According to SOGGA, RuW2C2N (space group Amm2, no. 38) has an E_form of -0.09 eV/atom.
At the DFT (PBEsol) level, Sr4Pt (space group P2/m, no. 10) shows an average DOS within approximately ±0.2 eV of the Fermi level of 0.662 states/eV per atom, a Hill shear modulus of 8.33 GPa, a Hill Young's modulus E_H of 21.33 GPa, a Hill-averaged Poisson ratio of 0.280, an isotropic aggregate V_P of 2.562 km/s and a transverse wave speed c_T in a polycrystalline solid of 1.416 km/s.
According to DFT-LDA, CeAu2Al (space group Fm-3m, no. 225) has a largest local spin magnetic moment μ_spin of 0.003 μB.
At the DFT (PBEsol) level, LaCu2AsP (space group I4mm, no. 107) shows a bulk modulus B_0 of 106 GPa.
At the DFT (r2SCAN) level, K2CdSiSe4 (space group I-42m, no. 121) (remark: doubtful) shows a conduction-band effective mass of 0.49 m0.
According to r²SCAN+D3(BJ), Sr2MgAlIn2 (space group P1, no. 1) has an average volume per atom of 28.3 Å^3/atom.
At the HISS+SOC level, BaPdAgCd (space group R3m, no. 160) shows an average volume per atom of 27.6 Å^3/atom.
At the MS0 level, AgMn2TlTe4 (space group I-42m, no. 121) (remark: doubtful) shows a conduction-band effective mass of 0.18 m0.
According to DFT (r2SCAN), Ge8SiC (space group Imm2, no. 44) (-2.4% (001) biaxial strain) has an average DOS within approximately ±0.2 eV of the Fermi level of 0.052 states/eV per atom, a strain energy of 12.54 meV/atom and an average in-plane stress (tensile positive) of -4.297 GPa.
According to BEEF-vdW, CaLaPrZn (space group I4/mmm, no. 139) has an E_form of -0.05 eV/atom.
According to DFT (PBEsol), Zr3Sn (space group Pmmn, no. 59) has an E_form of -0.40 eV/atom.
According to rigid-ion Morse (force field), brookite (TiO2) (+4.5% [100]/[001] shear strain) (remark: without LO-TO splitting) has an ω_max(Γ) of 870 cm^-1. As measured, unstrained TiO2 (rutile, P42/mnm) has a highest zone-centre phonon of 826 cm⁻¹ (single crystal, B2g mode).
At the DFT-LDA level, FrRbK2OI2 (space group I4mm, no. 107) (remark: doubtful: it includes the strain energy of another functional's geometry) shows an E_form of -1.57 eV/atom.
At the DFT (PBEsol) level, Y3LuCo4 (space group Cm, no. 8) (under 2.5 GPa) (remark: without LO-TO splitting) shows an ω_max(Γ) of 269 cm^-1.
At the GFN1-xTB (tight binding) level, GaAl4PAs4 (space group Imm2) (at 6 GPa) shows an average volume per atom of 20.4 Å^3/atom.
According to DFT (r2SCAN), LaPt2Zn2 (space group Fmmm, no. 69) has an average volume per atom of 19.4 Å^3/atom.